ScCoPdIn in P4/nmm, (112) surface by r2SCAN -> E_vac − E_F 4.1 eV
triclinic Li3Ni5OF11 in #1 by r2SCAN+U -> average volume per atom 10 A^3/atom
orthorhombic MgGa2GeO6 in #74 by r2SCAN -> ΔE_f -2.2 eV per atom
hexagonal Zr2Nb6Mn9Si2 in #187, nonmagnetic calculation by r2SCAN -> theoretical bandgap 0.0 eV
orthorhombic Fe2O3 (diiron trioxide) in #36 by derived from the RPA on the spins' coupling (on r2SCAN+U's orbitals) -> RPA energy of the ferromagnetic state relative to the most stable antiparallel order 348 meV per magnetic atom
monoclinic In2W3N6 in #8 by r2SCAN -> net spin moment 0.0 μB/atom
orthorhombic Mn3TeCl10 in #34 by r2SCAN+rVV10 -> average volume per atom 24 A^3/atom
tetragonal NbRuIn2Sn3 in #132 by r2SCAN -> average volume per atom 22 A^3/atom